1. hydroxylated monoclinic HfO₂(001) surface (7.6 bridging OH/nm²), O atom (bonded to C) of intact adsorbed CO, coverage 0.95 per nm²: r2SCAN on r2SCAN+rVV10 geometries (remark: less sure, as electrons probably drifted into a level that the hole pulls down) Bader charge of O (with the core hole, counting its charge) -0.65 e, adsorbate's gain of Bader electrons with the core hole (which overstates the charge transfer) 0.49